First-principles data

MgCd5S4TeSe (Cm) by WC => formation energy -0.70 eV per atom